Simulation summary

crystal & symmetry & case & functional & remark & isotropic component of the aluminum-27 hyperfine interaction [MHz] & axial part b of the aluminum-27 hyperfine interaction (A∥ = A_iso + 2b) [MHz] \\
\hline
2H-AlN & - & gold substitutional on aluminum (Au(Al)), charge 0, spin 1, about C1 symmetry, nucleus: Al with 4 N at 1.86 to 1.89 Å, 3.25 Å from the atom with the most spin & r²SCAN on HSE06 geometries & the isotropic part lacks core polarization & -8.04 & 0.23 \\
alpha-Al2O3 & R-3c & magnesium-germanium pair (Mg(Al)–Ge(Al)), charge +1, spin 1/2, about C1 symmetry, nucleus: Al with 6 O at 1.83 to 2.01 Å, 1.85 Å from the atom with the most spin & PBEsol on HSE06 geometries & HSE06, which gave the structure, may spread the hole too far; the isotropic part lacks core polarization & -14.6 & 0.41 \\